Calculated properties

Ruthenium as a solute on the (111) face of elemental rhodium [Fm-3m] (unreconstructed, with the B step (close-packed, with a triangular microfacet), on the vicinal (332) surface with terraces 12.3 Å wide, one Ru per 8.0 Å of step, with Ru in place of a top-layer Rh atom in the terrace's middle) was studied in DFT (PBEsol), where its atomic magnetic moment of ruthenium equals 0.0 μ_B.